When an ordered monolayer of the phosphonic acid C8H19O3P (R-PO(OH)2 → RPO3* + H2, R = octyl) on clean nickel (111) surface (4.81 molecules/nm², 1 per cell) is calculated with optB88-vdW on rev-vdW-DF2 geometries (remark: not checked against measurements; uncertain by about 0.2 μB), the ΔM$_{spin}$ of the FM slab upon adsorption is 0.7 μB per molecule.

We ran r2SCAN-D4//ωB97X-D3(BJ) on the gas-phase protolysis YCp3 + HCOOH → Y(HCOO)Cp2 + CpH (remark: the same calculation in ωB97M-V missed its lab check on activation energies) and found that its ΔH‡(298 K) relative to separated reactants on the singlet surface is -49.9 kJ/mol.

We ran r2SCAN + one-dimensional multiphonon theory with HSE06 coupling on Hg substituting for Ti (Hg$_{\mathrm{Ti}}$) in rutile titanium dioxide (M$_{tot}$ = 1 μ_B at q = +1, M$_{tot}$ = 0 μ_B at q = 0) (remark: one charge is never the lowest (negative U); depends on the cell's size; the host also self-traps holes; other routes probably dominate; such values missed their lab check badly, and real capture can be far faster) and found that its hole-capture cross section of the 0 charge state at 300 K, direct multiphonon process is 3.8e-19 cm².

When the reaction Pt(CH3)3Cp(g) + 23/2 O2(g) → Pt(s) + 8 CO2(g) + 7 H2O(g) is calculated with r2SCAN+rVV10//rev-vdW-DF2 (remark: this method missed its lab check, putting depositions too far uphill), the ZPE-uncorrected reaction energy (electronic energies only) is -48.80 eV, the reaction free energy at 200 °C with each gas at 1 bar is -49.68 eV, the reaction free energy at 300 °C with each gas at 1 bar is -49.94 eV and the reaction free energy at 400 °C with each gas at 1 bar is -50.20 eV.

When the surface reaction CH$_{3}$NH_ads → CH$_{3}$_ads + NH_ads at the Al/Ru-terminated (110) surface of RuAl is calculated with harmonic transition-state theory on RPBE//rev-vdW-DF2, the lg(k$_{fwd}$/s⁻¹) at 200 °C is -1.8, the lg(k$_{fwd}$/s⁻¹) at 300 °C is 0.8, the lg(k$_{fwd}$/s⁻¹) at 400 °C is 2.7 and the log10(k$_{rev}$/s⁻¹) at 300 °C, per site at unit coverages is -2.7.

We ran RPBE//rev-vdW-DF2 on SiH$_{2}$I$_{2}$* dissociation to SiHI$_{2}$* + H* on the (100) face of Ni-terminated δ-Ni$_{2}$Si, axes chosen so that b < a < c, carrying 5.7 I per nm² (slab area 1.05 × 10⁻¹⁴ cm² per cell) (remark: not checked against measurements; an adsorbed state may be short-lived) and found that its reaction energy with each species adsorbed separately is -0.21 eV.

We ran PBEsol on rescaled r2SCAN geometries on an excess fluorine atom in a-Ti$_{42}$C$_{17}$N$_{41}$ (one model cell, minimum-energy site, neighbouring Ti (1.96, 2.03 Å) and N (2.52 Å), no ZPE) (remark: not checked against measurements; a learned potential made the glass) and found that its incorporation energy per atom at the most stable site (F$_{2}$ gas reference) is -4.18 eV.

When InAlP2 (P-4m2) with S on 3.12% of the P sites (6.8×10²⁰ cm⁻³) (ordered alloy, periodic array of neutral dopants, at the undoped r2SCAN lattice, no spin-orbit coupling) is calculated with r2SCAN (remark: not checked against measurements; the sampled k-points may miss some valleys), the height of the Fermi level above the conduction band bottom in the undoped crystal with the same free-electron density and a uniform neutralising background is 0.267 eV.

We ran HSE06 on r2SCAN+rVV10 geometries on calcium-doped tetragonal HfO$_{2}$ (P42/nmc), 3.12% of cation sites, with O vacancies on 1.56% (compensating) plus 3.12% (uncompensated) of O sites (zero external stress, random alloy modelled by one Hf$_{31}$CaO$_{61}$ SQS) (remark: not checked against measurements; the tetragonal cell is distorted, and is tetragonal only on average) and found that its highest occupied level relative to that of the polar Pca2_1 phase, aligned at the anions is 0.70 eV and its conduction band minimum relative to that of the polar Pca21 phase (aligned at the anions) is 0.21 eV.

We ran optB86b-vdW on r2SCAN geometries on vacancy-mediated Zr diffusion in trigonal diniobium nitride (Nb$_{2}$N) (P$\bar{3}$1m, No. 162) (substituting for Nb, as a complex with a vacant Nb site) (remark: not checked against measurements) and found that its solute–vacancy binding energy (positive = attractive) is 0.02 eV.

We ran r2SCAN+rVV10 on adsorbed WF$_{6}$ on clean TaC(100) (molecular adsorption, coverage 0.78 nm⁻²) and found that its Bader net charge on the adsorbed molecule or its fragments is -1.39 e and its adsorbate-induced work-function shift, Δφ is 1.42 eV.

When diffusion of interstitial Cl in orthorhombic rhodium silicide (RhSi) (Pnma, No. 62) (in its equilibrium configuration Cl kicks out a host Si atom and occupies its site) is calculated with RPBE on rescaled r2SCAN geometries (remark: not checked against measurements; the small cell strains the saddle, raising its energy; the barrier for three-dimensional diffusion is at rougher settings; one hop wasn't confirmed by a DFT saddle, so a barrier may be higher), the 3D migration energy barrier E$_{m}$ without zero-point correction is 1.44 eV and the ZPE-corrected 3D migration barrier (ZPE from r2SCAN) is 1.43 eV.

We ran DD-r2SCAN on diffusion of interstitial O in diamond-cubic germanium (path: the lowest for long-range travel, charge 0) (remark: the same calculation in r2SCAN missed its lab check) and found that its migration volume (positive if pressure raises the barrier) is -2.3 Å^3, its strain derivative of the migration barrier for biaxial strain in the (001) plane (tensile positive), minimum over orientations is -31 meV/%, its biaxial strain sensitivity of the activation energy for migration, (001) plane, tension positive, signed maximum over orientations is 102 meV/%, its min. dE_m/dε over orientations (uniaxial stress ∥ [110], tensile ε > 0) is -49 meV/% and its (∂E$_{m}$/∂ε)_max over orientations, uniaxial stress along [110], tension positive is 93 meV/%.

When an O atom (bonded to 3 In; 2.95 Å from the defect) at interstitial H (charge -1; as a hydroxyl; nearest metals In at 2.5 Å, In at 2.6 Å, In at 2.8 Å, In at 2.9 Å and In at 3.0 Å) in In$_{2}$O$_{3}$ (amorphous) is calculated with HSE06 on r2SCAN geometries (remark: such values missed their lab check; a learned potential made the glass; it may ionize in a larger cell; metals trap two of the electrons, and in HSE06 such forms are almost never as stable as charge +1; includes a lasting rearrangement of the glass; the sign means little, as η is near 1), the ¹⁷O NMR quadrupolar coupling parameter C_Q is 3.86 MHz.

When a Zn atom (bonded to 3 O; to 4 O without the defect; 1.48 Å from the defect) at an O vacancy with one H 3.9 Å away (charge -1; as H on metal; the missing O was bonded to 1 In and 3 Zn; the metals nearest to the vacant site are Zn at 1.5 Å, Zn at 1.7 Å, Zn at 1.8 Å, Zn at 2.6 Å and Zn at 2.9 Å) in amorphous In-Zn-O with In:Zn = 1:3 is calculated with r2SCAN (remark: such values missed their lab check; a learned potential made the glass; metals trap two of the electrons, and in HSE06 such forms are almost never as stable as charge +1), the QCC C_Q for Zn-67 is 14.1 MHz and the quadrupole asymmetry parameter η is 0.89.

We ran r2SCAN+rVV10//rev-vdW-DF2 on the reaction Rh(cyclo[CCH2CH2CHCHCH2CH2CH])(EtCp)* → Rh(EtCp)* + cyclo[CCH2CH2CHCHCH2CH2CH]* on Rh(100) (remark: the same calculation in rev-vdW-DF2 missed its lab check; an adsorbate's ring lies on the surface, and has nearly left its metal; a much lower path may exist; DFT didn't follow the whole path; the saddle is mainly another motion than the bond's breaking) and found that its activation energy from the adsorbed reactant is 1.79 eV.

When the band of the wag of NH2 bonded to Al (mixed with the torsion of NH2 bonded to Al; 5 modes per cell) at the reacting site before the step N-H* + HfCl4 → N-HfCl3* + HCl on AlN(10$\bar{1}$0) with 1 ML NH$_{2}$ atop surface Al and 1 ML H atop surface N (one per site) (computational cell 0.9 nm² in area) is calculated with rev-vdW-DF2 (remark: not checked against measurements), the infrared intensity I$_{⊥}$ (per cell, field perpendicular to the surface plane) is 1.0 km/mol.

When a substitutional S impurity neighboring a substitutional Sn impurity (S$_{\mathrm{Si}}$–Sn$_{\mathrm{Si}}$) in c-silicon (ground-state configuration in each charge state) is calculated with HSE06, the relaxation volume of the defect with charge +2, electron chemical potential at the VBM is 11.3 Å^3, the relaxation volume of the defect with charge +2, electron chemical potential at the CBM is 5.6 Å^3, the dE_f/dε_∥ ((001) biaxial strain, tension positive, charge state +2, E$_{F}$ = E$_{VBM}$) is -87 meV/%, the rate of change of the formation energy with uniaxial-stress tensile strain along [110], q = +2, Fermi energy at the valence band edge, lowest value over orientations is -42 meV/% and the max ∂E$_{form}$/∂ε for [110] uniaxial stress, tension positive, maximum taken over orientations, charge state q = +2, ε$_{F}$ = VBM is -40 meV/%.

When the reaction H2* → 2 H* on Si-terminated C54-TiSi2(111) precovered with 17.6 H per nm² (slab area 1.36 × 10⁻¹⁴ cm² per cell) is calculated with harmonic transition-state theory on optB88-vdW//rev-vdW-DF2 (remark: the same calculation in rev-vdW-DF2 missed its lab check on clean surfaces' barriers; the surface itself rearranges; the layer has a lower arrangement that the search missed; the barrier may be too high, as the path starts above the reactants' lowest state; the layer rearranges into a higher form than its reference, and a lower one may exist; the search may have missed a lower arrangement of the layer; may include a further rebuilding of the surface; DFT didn't follow the whole path), the lg(k$_{fwd}$/s⁻¹) at 200 °C is 4.8, the lg(k$_{fwd}$/s⁻¹) at 300 °C is 5.9, the lg(k$_{fwd}$/s⁻¹) at 400 °C is 6.7 and the log10(k$_{rev}$/s⁻¹) at 300 °C, per site at unit coverages is 6.8.

We ran r2SCAN on a Ga atom (bonded to 4 O; to 5 O without the defect; 3.05 Å from the defect) at interstitial H (charge +1; as a hydroxyl; nearest metals Zn at 2.4 Å, Zn at 2.4 Å, Zn at 2.5 Å, Ga at 2.6 Å and Zn at 2.6 Å) in amorphous In-Ga-Zn oxide (In:Ga:Zn = 1:3:6) (remark: such values missed their lab check; a learned potential made the glass) and found that its quadrupole interaction constant C_Q of the ⁷¹Ga nucleus is 19.3 MHz and its quadrupole asymmetry parameter η is 0.39.

We ran harmonic transition-state theory on rev-vdW-DF2 on N$_{2}$H$_{4}$* → NH$_{2}$NH* + H* on Ir(111) precovered with 2.9 CH$_{2}$CHCH$_{2}$/nm² (slab area 1.03 × 10⁻¹⁴ cm² per cell) (remark: this method missed its lab check on clean surfaces' barriers) and found that its lg(k$_{fwd}$/s⁻¹) at 200 °C is 6.9, its lg(k$_{fwd}$/s⁻¹) at 300 °C is 7.8 and its lg(k$_{fwd}$/s⁻¹) at 400 °C is 8.4.

When F/4H-SiC(11$\bar{2}$0) at 14.9 F per nm², starting from the bare surface (periodic surface cell, 1.07 nm² in area) is calculated with RPBE//r2SCAN+rVV10 (remark: a rebuilt layer, which a real surface needn't reach; r2SCAN+rVV10 missed its lab check on level shifts), the vacuum level shift relative to the unmodified surface, referenced to the electrostatic potential deep in the slab is 1.91 eV.

We ran B2GP-PLYP-D3(BJ)//ωB97X-D3(BJ) on the gas-phase dissociative electron attachment e⁻ + MgCl(NEtMe) → MgCl⁻ + NEtMe (remark: not checked against measurements) and found that its thermodynamic threshold energy at 0 K is 1.43 eV.

When Fe_5/TiC(100) (clean surface) (most stable cluster geometry obtained, surface reaction not included) is calculated with RPBE (remark: the same calculation in r2SCAN+rVV10 missed its lab check), the energy released per atom when isolated adatoms aggregate into the cluster (positive if exothermic) is 0.81 eV, the reaction energy for cluster(N) → cluster(N−1) + isolated adatom, all adsorbed is 0.92 eV, the E$_{f}$/atom, referenced to the bulk metal is 0.87 eV, the per-atom atomization energy of the supported cluster, to free atoms and the bare surface is 3.40 eV and the energy required to break up into separate 3- and 2-atom clusters on the surface is 2.03 eV.

We ran HSE06 ΔSCF on r2SCAN geometries on a Zn atom (neighbours O at 1.87, 1.92, 1.99 and 2.43 Å; nearest metal Zn at 2.60 Å; 2.4 Å from the defect) at interstitial H (charge +1; as a hydroxyl; nearest metals Zn at 2.4 Å, Zn at 2.4 Å, Zn at 2.5 Å, In at 2.7 Å and Zn at 2.7 Å) in amorphous In-Zn-O with In:Zn = 1:5 (remark: not checked against measurements; a learned potential made the glass; without the cell's charged background, about 0.2 eV higher per unit of positive charge) and found that its Zn 2p chemical shift in binding energy, referenced to the average of all Zn sites in the defect-free film is 0.38 eV.

We ran RPBE ΔSCF on r2SCAN+rVV10 geometries on a C atom (in C4H12NSi; bonded to 3 H and Si) of reacted SiMe2(NMe2)2 (split into C4H12NSi (on Ta) and C2H6N (on Ta)) on bare θ-TaN(0001), ending in Ta (at a coverage of 1.12/nm²) (remark: not checked against measurements; the surface is metastable, as it has a lower form; other products may be lower; the hole is probably overscreened in this small cell) and found that its E$_{B}$(C 1s) + Φ(adsorbate-free surface) − E$_{B}$(C 1s, C bonded to 3 H and Si in SiMe2(NMe2)2 gas) is -0.18 eV.

When dissociation of adsorbed Al(CH₃CH(CH₂)CH₃)2(EtCp) into Al(CH₃CH(CH₂)CH₃)(EtCp) and CH₃CH(CH₂)CH₃, both adsorbed, on Al/Co-terminated CoAl(110) is calculated with optB88-vdW//rev-vdW-DF2 (remark: the same calculation in rev-vdW-DF2 missed its lab check; the program warned about an electronic state; an adsorbate's ring lies on the surface, and has nearly left its metal), the activation energy from the adsorbed reactant is 0.29 eV.

We ran LAK ΔSCF on r2SCAN geometries on a Ga atom (with a share of the trapped electrons; neighbours O at 1.87, 1.87 and 1.94 Å; nearest metal Ga at 2.39 Å; 1.63 Å from the defect) at an O vacancy with one H 2.2 Å away (charge -1; as H on metal; the missing O was bonded to 2 Ga and 1 Zn; the metals nearest to the vacant site are Ga at 1.6 Å, Ga at 1.7 Å, Zn at 2.4 Å, Ga at 3.0 Å and Ga at 3.1 Å) in amorphous Ga-Zn-O with Ga:Zn = 5:1 (remark: not checked against measurements; a learned potential made the glass; metals trap two of the electrons; without the cell's charged background, about 0.2 eV higher per unit of positive charge) and found that its Ga 2p chemical shift in binding energy, referenced to the average of all Ga sites in the defect-free film is -0.27 eV.

We ran harmonic transition-state theory on rev-vdW-DF2 on the reaction Hf(CH3O)* + H* → Hf* + CH3OH* on Hf/N-terminated HfN(100) (remark: this method missed its lab check on barriers; the saddle is only one stage's, and another may be higher; DFT didn't follow the whole path) and found that its lg(k$_{f}$/s⁻¹) at 200 °C, site-normalised, unit coverages is -14.4, its lg(k$_{f}$/s⁻¹) at 300 °C, site-normalised, unit coverages is -9.6, its lg(k$_{f}$/s⁻¹) at 400 °C, site-normalised, unit coverages is -6.3 and its log10(k$_{rev}$/s⁻¹) at 300 °C, per site at unit coverages is 10.7.

When interstitial Cl in amorphous In-Ga oxide (In:Ga = 2:1) (mean over sites) is calculated with HSE06 (remark: a learned potential made the glass; not checked against measurements; a lower hop is often missed; one hop doesn't show how mobile it is; the sites that gave a value needn't be typical), the minimum Cl jump barrier, charge state -1 is 1.28 eV.

We ran PBEsol on rescaled r2SCAN geometries on P trapped at a vacancy of Al in cubic trinickel aluminide (Ni$_{3}$Al) (Pm$\bar{3}$m, No. 221) (Al vacancy creation plus P insertion beside 12 Ni, chemical potentials set by P2 gas and pure aluminum) (remark: not checked against measurements; run without spin, though r2SCAN would give the crystal moments) and found that its solution energy E$_{sol}$ excluding zero-point energy is -0.92 eV and its dissolution energy with r2SCAN zero-point correction is -0.92 eV.

When Be substituting for Al neighboring an As vacancy (Be$_{\mathrm{Al}}$–V$_{\mathrm{As}}$) in zinc-blende aluminum arsenide (charge 0, atom: Be with 3 As at 2.21 to 2.22 Å, part of the defect) is calculated with r2SCAN ΔSCF (remark: such values missed their lab check, which had only other elements; one k-point can split like atoms by about 0.3 eV; less sure, as charge may have moved towards the hole), the Be 1s binding energy minus that of beryllium substituting for aluminum in charge state -1 is 0.82 eV.